First-principles data

[PBE] tetragonal SrRh₂B₂ (space group I4/mmm, no. 139): density ρ = 6.45 g cm⁻³, decomposition energy ΔEd (compound minus competing phases) = 28 meV/atom, atomization energy per atom = 5.64 eV per atom, N(EF) = 0.16 per eV per atom